Simulation summary

[r2SCAN+D3(BJ)+SOC] Sc₅SnBi₄ (space group I4/m, No. 87), (100) surface plane, 9.4 Å thick (remark: doubtful: it includes the strain energy of another functional's geometry): surface energy γ = 1.02 J m-2
[DFT (PBEsol)] Y2NbIr3 (space group P63/mmc), Sc substituting for Nb, 1 in 6: DOS within ~0.4 eV of EF = 0.647 states/eV per atom
[MACE-MPA-0 (machine-learned potential)] Co₂PtCu₄Al₃ (space group P3m1, No. 156), neutral Pt antisite on the Al site (11-fold site), 30-atom simulation cell, with respect to the elemental phases: defect formation energy = -0.50 eV
[DFT-LDA] Mo₄InGeC₂ (space group P6̄m2, No. 187), (112̄0) surface plane, 7.8 Å thick: DOS within ~0.2 eV of EF = 0.663 states/eV per atom
[r2SCAN+SOC] Ag₅In₂Sn (space group Pmmm, No. 47), neutral Ag antisite on the Sn site, 32-atom simulation cell (remark: doubtful: the k-mesh, or the interpolation on it, may be too coarse): DOS within ~0.4 eV of EF = 0.301 states/eV per atom
[HSE06 hybrid DFT] YAgSi (space group Pnma, No. 62) (remark: doubtful: it includes the strain energy of another functional's geometry): formation enthalpy = -0.66 eV per atom
[mBEEF] B1 CdO, As on the O site, x_As = 12.5%: DOS within ~0.4 eV of EF = 0.280 states/eV per atom
[HISS] Mg₂NiSi (space group P6₃/mmc, No. 194), (112̄0) surface plane, 4.1 Å thick: calculated Eg = 0.00 eV
[r2SCAN meta-GGA] Ti₃Cu₂Al₄ (space group C2/m, No. 12), (010) surface plane, 6.4 Å thick: surface energy γ = 1.88 J m-2
[PET-OMat-S (machine-learned potential)] V₇W₆ (space group R3̄m, No. 166): V/N = 14.7 Å3/atom
[r2SCAN meta-GGA] AgHg₃SbO₆ (space group R3̄c, No. 167): formation enthalpy = -0.76 eV per atom
[vdW-DF2] TaPd₂ (space group Immm, No. 71), Ti on the Ta site, substitution level 1/9: DOS within ~0.4 eV of EF = 0.676 states/eV per atom
[PET-MAD-S 1.6+D3(BJ) (machine-learned potential)] Cd3Zn2S2Te3 (space group R3m): elastic stiffness constant C44 = 7.26 GPa, Poisson's ratio (Voigt–Reuss–Hill average) = 0.382, longitudinal acoustic velocity (polycrystalline average) = 3.482 km s⁻¹, polycrystalline transverse sound velocity = 1.521 km s⁻¹, Debye temperature (elastic) = 168.6 K
[SG4] Ag₆TeO₆ (space group R3̄, No. 148), (112̄0) surface plane, 5.1 Å thick (remark: doubtful: it includes the strain energy of another functional's geometry): surface energy γ = 0.48 J m-2
[HSE06 hybrid DFT] YTi2Rh2 (space group I4/mmm), neutral Rh vacancy, 25-atom cell, from the pure elements (remark: doubtful: it includes the strain energy of another functional's geometry): defect formation energy = 3.95 eV
[r2SCAN meta-GGA] Ti₂AlC MAX phase (space group P6₃/mmc, No. 194), Cl on the C site, substitution level 1/8: DOS within ~0.4 eV of EF = 0.431 states/eV per atom
[DFT (PBEsol)] V3Co13 (space group Amm2), neutral Co vacancy (site 7 of 7), 32-atom cell (remark: doubtful): mean radial displacement of the defect's first coordination shell (positive outward) = -0.038 angstrom, largest displacement of a host atom = 0.181 angstrom
[r2SCAN+D3(BJ)-ATM] HgZn5Te6 (space group P-4m2), neutral Zn vacancy (site 2 of 3), 24-atom cell, from the pure elements: defect formation energy = 2.69 eV
[PET-OMat-S (machine-learned potential)] NiCu₂Sn₄ (space group C2/m, No. 12): formation enthalpy = -0.09 eV per atom
[r2SCAN meta-GGA] Zn3Mo2O9 (space group P21/m), Te substituting for Mo (site 2 of 2), 1 in 4: calculated largest Eg near the Fermi energy = 2.501 eV, calculated HOMO-LUMO energy gap ΔEHL = 2.501 eV
[HSE06 hybrid DFT] NiSn₃ (space group P6₃/m, No. 176), (0001) surface plane, 5.9 Å thick: work function = 4.46 eV
[DFT (PBEsol)] Pd3AsSe (space group C2/m): Debye temperature (elastic) = 206.6 K
[HSE06 hybrid DFT] Pt4PdCu7 (space group P-3m1), Cd substituting for Cu (site 1 of 4), 14.3% Cd: DOS within ~0.4 eV of EF = 0.325 states/eV per atom
[r2SCAN meta-GGA] Au₁₂AgIn₃ (space group Amm2, No. 38), neutral Au antisite on the In site (site 2 of 2), 32-atom simulation cell, with respect to the elemental phases: defect formation energy = 0.56 eV
[DFT (PBEsol)] Au₄Cu₂Li₂Zn (space group C2/m, No. 12): formation enthalpy = -0.27 eV per atom
[DFT (PBEsol)] HgGeSe (space group P3m1, No. 156), Ga on the Hg site, x_Ga = 11.1%: DOS within ~0.4 eV of EF = 0.257 states/eV per atom
[DFT (PBEsol)] Sc₄ZrTi₃Co₈ (space group Pm3̄m, No. 221): density = 6.615 g cm⁻³, mean distance to the closest neighbouring atom = 2.597 angstrom, lattice parameter a = 6.059 angstrom, avg. distance from Ti to its 8 NNs = 2.606 angstrom, avg. distance from Zr to its 8 NNs = 2.677 angstrom
[r2SCAN meta-GGA] ScZr₃Ru₄ (space group R3̄m, No. 166), (101̄0) surface plane, 6.6 Å thick: mean distance to the closest neighbouring atom = 2.647 angstrom, separation of the film's two opposite outermost atomic planes = 5.350 angstrom, minimum nearest-neighbour distance = 2.577 angstrom
[HSE06 hybrid DFT] SrYCuSeTe₂ (space group Cmcm, No. 63), Bi on the Te site, substitution level 1/12 (remark: doubtful: the run may have ended in a false, metastable or unconverged electronic or spin state): calculated largest Eg near the Fermi energy = 0.777 eV, calculated HOMO-LUMO energy gap ΔEHL = 0.000 eV
[TM] Nb₃B₂ (space group P4/mbm, No. 127), Br on the B site, substitution level 1/12: DOS within ~0.4 eV of EF = 0.326 states/eV per atom
[DFT (PBEsol)] Rb₃K₂CuAsP (space group R3m, No. 160): V/N = 31.0 Å3/atom
[DFT (PBEsol)] Ca₂CdBi₂ (space group Cmc2₁, No. 36): V/N = 30.0 Å3/atom